Compound  Space group  System  Method  Remark  Computed widest gap near the Fermi level [eV]  Computed gap between filled and empty levels [eV]
cubic In<sub>6</sub>PtGe<sub>2</sub>O<sub>9</sub>  Fm-3m, no. 225  -  optB88-vdW  -  1.290  1.290
monoclinic HfGeZrTiO<sub>8</sub>  C2, no. 5  neutral oxygen vacancy (next to 1 Ge), 24-atom cell  WC  -  2.044  2.044
In2Ga3AlAs6  P3m1  Mg substituting for Al, 1 in 4  DFT-r2SCAN  -  0.353  0.000
cubic CdZnGa<sub>4</sub>O<sub>8</sub>  F-43m, no. 216  lead replacing gallium, 1 in 8  DFT-r2SCAN  -  1.432  0.000
monoclinic ordered In<sub>0.8</sub>Al<sub>0.2</sub>As  Cm, no. 8  -  SCAN  -  0.218  0.218
trigonal ordered Sn<sub>0.2</sub>Si<sub>0.8</sub>C  P3m1, no. 156  -  DFT-PBEsol  -  0.482  0.482
GeSi2N4  P21/m  neutral N vacancy (site 2 of 4), 28-atom cell  DFT-HSE06  -  2.320  0.000
GeSi2  P1  Sn substituting for Si (site 2 of 8), 1 in 16  DFT-PBE  -  0.299  0.299
rhombohedral PbZnS<sub>2</sub>  R3m, no. 160  arsenic replacing sulfur (3-fold site), 1 in 14  PBE0  doubtful  1.341  1.341
rhombohedral ordered Ge<sub>0.1</sub>Si<sub>0.9</sub>  R3m, no. 160  gallium replacing silicon (site 5 of 9), 1 in 36  DFT-r2SCAN  -  0.535  0.000
trigonal W<sub>2</sub>Mo<sub>2</sub>SSe<sub>7</sub>  P3m1, no. 156  niobium replacing tungsten (site 2 of 2), 1 in 6  HSEsol  -  0.526  0.000
orthorhombic Rb<sub>2</sub>Al<sub>2</sub>As<sub>2</sub>O<sub>7</sub>  Imm2, no. 44  nitrogen replacing oxygen (3-fold site), 14.3% N  DFT-PBEsol  -  2.600  0.529